{"compound": "rhombohedral RhBO3", "space_group": "R-3c", "system": "temperature: 300, mass of: Rh, mass: 27.0", "method": "Boltzmann equation in r2SCAN, with Rh's mass set to 27", "average lattice thermal conductivity at 300 K (BTE, r2SCAN) with the atomic mass of one element changed [W m-1 K-1]": 72.23, "lattice thermal conductivity along the most conductive direction at 300 K (BTE, r2SCAN, atomic mass of one element changed) [W m-1 K-1]": 75.76, "lattice thermal conductivity along the least conductive direction at 300 K (BTE, r2SCAN, one element's atomic mass modified) [W m-1 K-1]": 70.47, "κ_lat anisotropy ratio (max/min) at 300 K from the r2SCAN phonon BTE with mass substitution on a single element": 1.08, "isotopically pure average lattice thermal conductivity at 300 K (r2SCAN, BTE, one element's mass changed) [W m-1 K-1]": 73.55, "mean relative phonon linewidth at 300 K (BTE, r2SCAN, one element's mass changed) [%]": 0.34}
{"compound": "ZnSiF6", "space_group": "R-3", "system": "temperature: 300, mass of: Zn, mass: 24.3", "method": "Boltzmann equation in r2SCAN, with Zn's mass set to 24.3", "average lattice thermal conductivity at 300 K (BTE, r2SCAN) with the atomic mass of one element changed [W m-1 K-1]": 6.78, "lattice thermal conductivity along the most conductive direction at 300 K (BTE, r2SCAN, atomic mass of one element changed) [W m-1 K-1]": 7.94, "lattice thermal conductivity along the least conductive direction at 300 K (BTE, r2SCAN, one element's atomic mass modified) [W m-1 K-1]": 6.20, "κ_lat anisotropy ratio (max/min) at 300 K from the r2SCAN phonon BTE with mass substitution on a single element": 1.28, "isotopically pure average lattice thermal conductivity at 300 K (r2SCAN, BTE, one element's mass changed) [W m-1 K-1]": 6.80, "mean relative phonon linewidth at 300 K (BTE, r2SCAN, one element's mass changed) [%]": 2.08}
{"compound": "MgNi3O7", "space_group": "R-3", "system": "temperature: 300, mass of: Mg, mass: 6.0", "method": "Boltzmann equation in r2SCAN, with Mg's mass set to 6", "average lattice thermal conductivity at 300 K (BTE, r2SCAN) with the atomic mass of one element changed [W m-1 K-1]": 49.25, "lattice thermal conductivity along the most conductive direction at 300 K (BTE, r2SCAN, atomic mass of one element changed) [W m-1 K-1]": 69.40, "lattice thermal conductivity along the least conductive direction at 300 K (BTE, r2SCAN, one element's atomic mass modified) [W m-1 K-1]": 8.95, "κ_lat anisotropy ratio (max/min) at 300 K from the r2SCAN phonon BTE with mass substitution on a single element": 7.76, "isotopically pure average lattice thermal conductivity at 300 K (r2SCAN, BTE, one element's mass changed) [W m-1 K-1]": 51.06, "mean relative phonon linewidth at 300 K (BTE, r2SCAN, one element's mass changed) [%]": 0.42}
{"compound": "CdZn4S5", "space_group": "R3m", "system": "temperature: 300, mass of: Cd, mass: 65.4", "method": "Boltzmann equation in r2SCAN, with Cd's mass set to 65.4", "average lattice thermal conductivity at 300 K (BTE, r2SCAN) with the atomic mass of one element changed [W m-1 K-1]": 14.46, "lattice thermal conductivity along the most conductive direction at 300 K (BTE, r2SCAN, atomic mass of one element changed) [W m-1 K-1]": 15.36, "lattice thermal conductivity along the least conductive direction at 300 K (BTE, r2SCAN, one element's atomic mass modified) [W m-1 K-1]": 12.65, "κ_lat anisotropy ratio (max/min) at 300 K from the r2SCAN phonon BTE with mass substitution on a single element": 1.21, "isotopically pure average lattice thermal conductivity at 300 K (r2SCAN, BTE, one element's mass changed) [W m-1 K-1]": 15.35, "mean relative phonon linewidth at 300 K (BTE, r2SCAN, one element's mass changed) [%]": 1.92}